Simulation summary

Formula	Space group	Theory	Formation energy [eV/atom]	experiment
6R-CaSi2	R-3m	vdW-DF	-0.4	formation enthalpy -151 kJ/mol (C12, 298 K)